Simulation summary

compound; space group; system; method; remark; result
Ca2N2S; C2/c, no. 15; -; r²SCAN; -; "√⟨u²⟩ per Cartesian component for Ca at 298 K 0.100 Å; √⟨u²⟩ per Cartesian component for N at 298 K 0.114 Å; √⟨u²⟩ per Cartesian component for S at 298 K 0.089 Å"
YCoAl2; Cmmm; -; r2SCAN + spin-orbit coupling; -; "magnetic anisotropy constant K 0.19 MJ/m³; magnetocrystalline anisotropy energy 0.085 meV per magnetic atom"
RhIr2Zn; C2/m, no. 12; iridium-193 Mössbauer spectra; r²SCAN; -; "ΔEQ(Ir) 1.06 mm/s; EFG tensor eigenvalue Vzz for Ir 6.47 ×10²¹ V/m²; ηQ(Ir) 0.63"
monolayer BiOI on NiTe2; -; -; r2SCAN+rVV10 with HSE06 band edges; this method failed a lab check: a barrier's change between two contacts, against spectra; φBn -0.228 eV
CrIrSbO6; P4_2nm, no. 102; iridium-193 Mössbauer spectra; r²SCAN; -; "ΔEQ(Ir) -4.37 mm/s; EFG tensor eigenvalue Vzz for Ir -26.3 ×10²¹ V/m²; ηQ(Ir) 0.69"
ZrAu2; P6/mmm, no. 191; -; r²SCAN; -; "size of the Au NMR quadrupolar coupling CQ 328 MHz; highest pure quadrupole resonance frequency of gold 164 MHz"
monolayer SnSe on 1T-TaSe2; -; -; r2SCAN+rVV10; -; shift of the vacuum level caused by the 2D overlayer -0.345 eV
BaCaAg; I4mm; -; r²SCAN; -; "resistivity × MFP, worst axis 32.1 ×10⁻¹⁶ Ω m²; degree of transport spin polarisation -8 %"
AuIrI4; C2/c, no. 15; gold-197 Mössbauer spectra; r2SCAN+rVV10; -; "ΔEQ(Au) -4.18 mm/s; EFG tensor eigenvalue Vzz for Au -39.4 ×10²¹ V/m²; ηQ(Au) 0.04"
Ti3Pd2Zn; P4mm, no. 99; -; r²SCAN; -; interstitial electron count per f.u. 0.19
BiSb3Te6; R-3m, no. 166; p-type conduction; HSE06 + spin-orbit coupling; -; 900 K Seebeck coefficient when doped to 1e+21 carriers per cubic centimeter 83 uV/K
TbCoSi; Pnma, no. 62; -; r²SCAN; The state that began with all its spins parallel has moments of quite other sizes, and lies 35 meV per spin above this order in r2SCAN, which is far less than in the model. So its spins don't follow the model, and none of these values can be relied on; magnon velocity (minimum) 40 km/s